Ta2VNb3C6 (tantalum vanadium niobium carbide) in C2/m was studied in revPBE (remark: doubtful: it includes the strain energy of another functional's geometry), where its energy of mixing from TaNbC2 and VNbC2 in the C2/m structure equals 5.338 meV/atom.